Computed values

DD-PBE0 on HSE06 geometries run on wurtzite gallium mononitride in #186, aluminum replacing gallium complexed with iron replacing gallium, charge 0, spin 5/2, about C1 symmetry, nucleus: Ga with 4 N at 1.94 to 1.95 Å, 3.18 Å from the atom with the most spin, the higher in isotropic coupling's size of 2 such finished: quadrupole coupling eQVzz/h of ⁶⁹Ga = -2.31 MHz, net spin on the atom (in its Voronoi cell) = 0.010 electrons